Q: What does DD-PBE0 on HSE06 geometries give for the N_O–Cl_O center in m-ZrO2 (charge -1, spin 1/2, on the O site with 4 Zr at a mean 2.21 Å and the O site with 3 Zr at a mean 2.09 Å, about C1 symmetry, nucleus: Zr with 7 O at 2.06 to 2.28 Å, 3.11 Å from the atom with the most spin) (remark: not checked against measurements)?
A: The quadrupole coupling eQVzz/h of ⁹¹Zr is -7.68 MHz.

Task: estimate the optB88-vdW//rev-vdW-DF2 result for CH3CH2CH2CH3* dissociation to CH3CH2CH2CH2* + H* over Si-terminated HfSi(210) (lattice constants b < c < a) (remark: not checked against measurements).
Answer: reaction energy (each species adsorbed separately) 0.58 eV

Q: What does hybrid DFT (HSE06) give for an H interstitial near where pseudomorphic Al0.5Ga0.5N meets the (0001) face of GaN (2.7 Å into the GaN from interface 1, the Ga face, (0001), of GaN against Al0.5Ga0.5N, bonded to 1 N at charge +1, bonded to 3 Ga at charge -1) (remark: one site in one model)?
A: The net spin moment (charge state -1) is 0.00 μB, the length of the H atom's shortest bond, to Ga (charge state -1) is 1.833 Å and the intrinsic atomic orbital (IAO) charge of the H atom (charge state -1) is -0.25 e.

Q: What does DD-r2SCAN give for the H_i–V_Si center in alpha-quartz SiO2 (net spin 1 μB at charge 0 and 0 μB at charge -1, in a metastable form at charge -1) (remark: the carrier moves to other atoms on the way, and a lower barrier may exist; one vibration describes it poorly; such barriers missed their lab check, and real ones can be far lower)?
A: The Marcus capture barrier (hole capture at charge -1) is 1.27 eV.